gas-phase dissociation BMe(NEtMe) → BMe + NEtMe by CCSD(T)//ωB97X-D3(BJ) (remark: not checked against measurements) → bond dissociation energy at 0 K 4.03 eV
reaction P(NH2)2(g) → P(NH2)(g) + NH2(g) by r2SCAN-D4//ωB97X-D3(BJ) (remark: not checked against measurements; a ground state's spin is unsure) → bond dissociation energy at 0 K 3.16 eV
removal of one hydrogen atom from an isolated SiHFCl2 molecule to leave SiFCl2 by B2GP-PLYP-D3(BJ)//ωB97X-D3(BJ) (remark: not checked against measurements) → bond dissociation energy at 0 K 3.92 eV
gas-phase dissociation SnCl2(py) → SnCl(py) + Cl, py: pyridine by B2GP-PLYP-D3(BJ)//ωB97X-D3(BJ) (remark: not checked against measurements) → bond dissociation energy at 0 K 4.08 eV
removal of one oxygen atom from an isolated TeO(OH) molecule to leave Te(OH) by CCSD(T)//ωB97X-D3(BJ) (remark: not checked against measurements) → bond dissociation energy at 0 K 3.85 eV
gas-phase dissociation SeCl(OMe) → SeCl + OCH3 by CCSD(T)//ωB97X-D3(BJ) (remark: not checked against measurements) → bond dissociation energy at 0 K 2.39 eV
the gas-phase dissociation Ir(CO)3(NO) → Ir(CO)3 + NO by PBE0-D3(BJ)//ωB97X-D3(BJ) (remark: not checked against measurements) → bond dissociation energy at 0 K 2.03 eV
reaction Y(SH)3(g) → Y(SH)2(g) + SH(g) by PBE0-D3(BJ)//ωB97X-D3(BJ) (remark: not checked against measurements) → bond dissociation energy at 0 K 4.04 eV
reaction Rh(CO)2(g) → Rh(CO)(g) + CO(g) by r2SCAN-D4//ωB97X-D3(BJ) (remark: not checked against measurements) → bond dissociation energy at 0 K 1.92 eV
reaction CoBr(CO)(g) → CoBr(g) + CO(g) by r2SCAN-D4//ωB97X-D3(BJ) (remark: not checked against measurements) → bond dissociation energy at 0 K 2.27 eV
removal of one hydrogen atom from an isolated TeH(SiH3) molecule to leave Te(SiH3) by B2GP-PLYP-D3(BJ)//ωB97X-D3(BJ) (remark: not checked against measurements) → bond dissociation energy at 0 K 2.62 eV
removal of one chlorine atom from an isolated AlCl2(AsH3) molecule to leave AlCl(AsH3) by PBE0-D3(BJ)//ωB97X-D3(BJ) (remark: not checked against measurements) → bond dissociation energy at 0 K 3.46 eV
the gas-phase dissociation AlMe2(OH2) → AlMe2 + H2O by r2SCAN-D4//ωB97X-D3(BJ) (remark: not checked against measurements) → bond dissociation energy at 0 K 0.56 eV
the gas-phase dissociation As(NMe2)2 → As(NMe2) + NMe2 by CCSD(T)//ωB97X-D3(BJ) (remark: not checked against measurements; a ground state's spin is unsure) → bond dissociation energy at 0 K 2.38 eV
the gas-phase dissociation VO(OH) → VO + OH by PBE0-D3(BJ)//ωB97X-D3(BJ) (remark: not checked against measurements) → bond dissociation energy at 0 K 4.26 eV
gas-phase dissociation Al(NMe3) → Al + NMe3 by ωB97M-V//ωB97X-D3(BJ) (remark: not checked against measurements) → bond dissociation energy at 0 K 0.57 eV